Computed values

With PBEsol, we obtain for neutral V_O in BiK2O6Pa (Fm-3m, #225) a change in total supercell magnetisation on introducing a vacancy of 0.00 μ_B.
Calculations on neutral V_O in ordered Mg0.125Zn0.875O (P3m1, #156) with HSE06 yield a change in total supercell magnetisation on introducing a vacancy of 0.00 μ_B.
Calculations on neutral V_Ti in MgNi5Pd10Ti4 (P4/m, #83) with r²SCAN yield a change in total supercell magnetisation on introducing a vacancy of 2.59 μ_B.
Calculations on neutral V_Ni in NiPdTa (P4/nmm, #129) with r²SCAN yield a change in total supercell magnetisation on introducing a vacancy of 0.00 μ_B.
With r²SCAN, we obtain for neutral V_Ag in Ag3Hg2Mg2Na2S14Tl5 (C222, #21) a change in total supercell magnetisation on introducing a vacancy of 0.00 μ_B.
With r²SCAN, we obtain for neutral V_S in Ca2NaS4Sm (Cmmm, #65) (remark: 4f moments left out) a change in total supercell magnetisation on introducing a vacancy of 0.00 μ_B.
Calculations on neutral V_Pt in Mg6Pt5Zn (P2/m, #10) with r²SCAN yield a change in total supercell magnetisation on introducing a vacancy of 0.00 μ_B.
With r²SCAN, we obtain for neutral V_C in C2CeZr (R-3m, #166) a change in total supercell magnetisation on introducing a vacancy of 1.03 μ_B.
Calculations on a neutral Se vacancy in LiAcMo6Se6S2 (P-1) with r2SCAN+rVV10 yield a change in total supercell magnetisation on introducing a vacancy of 0.00 μ_B.
With r²SCAN, we obtain for a neutral O vacancy in In3Ti8O17 (C2/m) a change in total supercell magnetisation on introducing a vacancy of -3.32 μ_B.
Calculations on neutral Vac_Nb in Ge15Nb17V16 (Cm, #8) with r²SCAN yield a change in total supercell magnetisation on introducing a vacancy of 1.55 μ_B.
Calculations on neutral V_O in ordered Ga0.5Al0.5O (R-3m, #166) with r²SCAN yield a change in total supercell magnetisation on introducing a vacancy of 0.00 μ_B.
With r2SCAN+U, we obtain for neutral V_O in Li6MnO4 (P42/nmc, #137) a change in total supercell magnetisation on introducing a vacancy of 0.00 μ_B.
Calculations on a neutral Te vacancy in IrOsSbTeSeS (Pc) with r2SCAN+rVV10 yield a change in total supercell magnetisation on introducing a vacancy of 0.00 μ_B.
With r²SCAN, we obtain for neutral V_N in In18N19Zr36 (P3m1, #156) a change in total supercell magnetisation on introducing a vacancy of 0.00 μ_B.
With r²SCAN, we obtain for a neutral O vacancy in Sr3SiO5 (I4/mcm) a change in total supercell magnetisation on introducing a vacancy of 0.00 μ_B.